Si<sub>4</sub>TiW in Amm2 was studied in GGA-PBEsol, where its electronic DOS in a window of about ±0.2 eV centered on the Fermi energy equals 0.558 states/eV per atom.
Within GGA-PBE, HfN<sub>3</sub>Nb<sub>2</sub> in Immm is found to have an electronic DOS in a window of about ±0.2 eV centered on the Fermi energy of 0.312 states/eV per atom.